Sr5Ir in Pmma was studied in DFT (r2SCAN), where its mean Bader charge (Sr) equals 0.57 e and its mean Bader charge (Ir) equals -2.85 e.
Within DFT (r2SCAN), Y2Ir4ZnSn3 in P-4m2 is found to have a resistivity times mean free path along worst axis of 25.7 ×10⁻¹⁶ Ω m².
Within DFT (r2SCAN), La6AuGa in I4/mmm is found to have a mean Bader basin volume (La) of 30.9 Å³, a mean Bader basin volume (Au) of 33.3 Å³ and a mean Bader basin volume (Ga) of 28.6 Å³.
Within DFT (r2SCAN), CaIn2F6 in C2/c is found to have a shear modulus of 27.3 GPa, a Young's modulus of 72.6 GPa, a Poisson ratio of 0.33, a density of 4.97 g/cm³, a hydrostatic bulk modulus of 68.7 GPa and a universal anisotropy index of 0.60.
BaW2O4(PO4)2 in P2_1/c was studied in hybrid DFT (HSE06), where its calculated band gap equals 5.35 eV.
Within DFT (r2SCAN), Sr3Ga3SbSi2O14 in P321 is found to have a bulk over shear modulus of 2.20, a longitudinal sound speed of 6.10 km/s, a transverse sound speed of 3.24 km/s, a mean sound speed of 3.62 km/s, a Debye temperature of 457 K and a minimum lattice thermal conductivity of 1.3 W/(m K).
Chevrel phase LiMo6Se8 in R-3 was studied in DFT (r2SCAN), where its interband ε2 (3 eV) equals 12 and its interband ε2 (5 eV) equals 13.
Sr8PdPt2 in C2/m was studied in DFT (r2SCAN), where its formation energy equals -0.51 eV/atom.
Within r²SCAN+rVV10, Ag2(SH)Cl in P4mm is found to have an energy above hull of 37 meV/atom, a cohesive energy of 2.93 eV/atom and a density of 5.21 g/cm³.
Within DFT (r2SCAN), Yb4Ge3Si in Pmm2 is found to have a mean interband ε2 from 800 to 2500 nm of 22.
Within r²SCAN+rVV10, Nb2SeS3 in R-3m is found to have a field gradient Vzz (Se) of -3.44 ×10²¹ V/m², a field gradient's asymmetry (Se) of 0.00, a field gradient Vzz (S) of -1.64 ×10²¹ V/m², a field gradient's asymmetry (S) of 0.48, a quadrupole coupling size (S) of 2.76 MHz and a highest NQR line (S) of 1.43 MHz.
UFeB4 in Pbam was studied in DFT (r2SCAN), where its states at the Fermi level per eV per atom of its element (U 6d) equals 0.23, its states at the Fermi level per eV per atom of its element (U 5f) equals 1.96, its states at the Fermi level per eV per atom of its element (Fe 3d) equals 0.58 and its states at the Fermi level per eV per atom of its element (B 2p) equals 0.077.
Th2Ta2O9 in C222_1 was studied in DFT (r2SCAN), where its elastic constant (C11) equals 317 GPa, its elastic constant (C12) equals 155 GPa, its elastic constant (C13) equals 151 GPa, its elastic constant (C22) equals 250 GPa, its elastic constant (C23) equals 103 GPa and its elastic constant (C33) equals 395 GPa.
Within DFT (r2SCAN), HfPdAuIn in F-43m is found to have an absorption of a small sphere in water (400 to 700 nm) of 18 μm²/μm³ and an absorption of a small sphere in water (700 to 1350 nm) of 5.8 μm²/μm³.
Within DFT (r2SCAN), K2LuIO6 in Fm-3m is found to have an electrons per atom (filled shells, K 3p) of 6.0, a band centre from the valence band top (filled shells, K 3p) of -11.23 eV, an electrons per atom (filled shells, Lu 5d) of 1.3, a band centre from the valence band top (filled shells, Lu 5d) of -3.22 eV, an electrons per atom (filled shells, Lu 4f) of 14 and a band centre from the valence band top (filled shells, Lu 4f) of -2.14 eV.
Within DFT (r2SCAN), Ti2SiAs3 in P-4m2 is found to have a volume of 16.1 Å³/atom.
Within DFT (r2SCAN), Ta6NiRu5 in Immm is found to have a wavelength (dip in reflectance) of 580 nm and a reflectance (dip in reflectance) of 51 %.
tetragonal chalcocite (Cu2S) was studied in DFT (r2SCAN), where its electron mass (in the ab plane) equals 0.30 m_e and its electron mass (along c) equals 0.29 m_e.
Within r²SCAN+rVV10, Fr2KYCl6 in Fm-3m is found to have an electrons per atom (filled shells, K 3p) of 6.0, a band centre from the valence band top (filled shells, K 3p) of -10.65 eV, an electrons per atom (filled shells, Y 4d) of 1.7, an electrons per atom (filled shells, Cl 3p) of 5.6 and a band centre from the valence band top (filled shells, Cl 3p) of -0.85 eV.
FeIrGa in P-62m was studied in DFT (r2SCAN), where its log moment slope with log volume equals 0.52 and its hydrostatic bulk modulus equals 186 GPa.
NaCo2As3O10 in P-1 was studied in r²SCAN+U shifted to the HSE06 gap, where its onset of direct absorption at 1 per μm equals 4.41 eV, its calculated onset above band gap equals 0.90 eV, its onset of direct absorption at 10 per μm equals 5.33 eV, its direct absorption at 589 nm equals 0.00 per μm and its efficiency of an ideal solar cell 0.5 μm thick by direct absorption equals 0.1 %.
AgInGa6 in Pmm2 was studied in DFT (r2SCAN), where its unscreened plasma energy of free electrons equals 7.73 eV, its least unscreened plasma energy over polarisations equals 6.50 eV, its lowest plasmon equals 12.57 eV, its plasmonic quality −ε1/ε2 at 633 nm equals 0.93, its sunlight absorbed by an opaque piece equals 17 % and its daylight through a 10 nm film equals 9 %.
K3NaCu2P2 in Pm was studied in DFT (r2SCAN), where its electron mass (along b) equals 0.18 m_e, its electron mass (at 10° from [10−1]) equals 0.80 m_e and its electron mass (at 12° from [101]) equals 1.1 m_e.
Hf5Fe6Al in Immm was studied in DFT (r2SCAN), where its states at Fermi level with spin-orbit coupling equals 0.23 per eV per atom and its cohesive energy with spin-orbit coupling equals 5.26 eV/atom.
VS in P6_3/mmc was studied in DFT (r2SCAN), where its mean Bader basin volume (V) equals 10.5 Å³ and its mean Bader basin volume (S) equals 20.8 Å³.
Fe4RhAl5 in Pmmm was studied in DFT (r2SCAN), where its net magnetic moment equals 0.00 μB/atom.
Y3PdTe2 in C2/m was studied in r²SCAN+rVV10, where its reflectance (450 nm) equals 34 %, its reflectance (550 nm) equals 27 %, its reflectance (633 nm) equals 25 % and its reflectance (650 nm) equals 24 %.
NdPtAl in Pnma was studied in DFT (r2SCAN) (remark: metallic, and in good metals electrons carry most of the heat), where its electronic thermal conductivity by Wiedemann Franz at 300 K equals 12 W/(m K), its bulk over shear modulus equals 3.55, its longitudinal sound speed equals 3.94 km/s, its transverse sound speed equals 1.78 km/s, its mean sound speed equals 2.01 km/s, its Debye temperature equals 217 K and its minimum lattice thermal conductivity equals 0.55 W/(m K).
LuZn3As3 in P6_3/mmc was studied in DFT (r2SCAN), where its energy above hull equals 12 meV/atom, its cohesive energy equals 3.11 eV/atom and its density equals 6.76 g/cm³.
Within DFT (r2SCAN), KLuO2 in R-3m is found to have a mean Bader basin volume (K) of 17.9 Å³, a mean Bader basin volume (Lu) of 12.1 Å³ and a mean Bader basin volume (O) of 15.4 Å³.
BaPt2GaGe in P4/nmm was studied in DFT (r2SCAN), where its electrons per atom (filled shells, Ga 4p) equals 2.1, its band centre from the Fermi level (filled shells, Ga 4p) equals -3.44 eV, its electrons per atom (filled shells, Ge 4s) equals 1.6, its band centre from the Fermi level (filled shells, Ge 4s) equals -8.91 eV, its electrons per atom (filled shells, Ge 4p) equals 3.0 and its band centre from the Fermi level (filled shells, Ge 4p) equals -3.67 eV.
Au3AlSn2 in Pm was studied in DFT (r2SCAN), where its interband ε2 (0.5 eV) equals 120, its interband ε2 (0.75 eV) equals 73, its interband ε2 (1 eV) equals 64, its interband ε2 (1.25 eV) equals 46, its interband ε2 (1.5 eV) equals 34 and its interband ε2 (2 eV) equals 23.